Simulation summary

According to mBJ, Bi₃AuO₆ [P2/m, monoclinic] (remark: doubtful) has a hole mass (harmonic mean over directions) of 1.700 m_e.

At the HSE06+D3 level, C₂HgN₂Se₂ [C2/m, monoclinic] shows a mean electron effective mass of 0.63 m_e.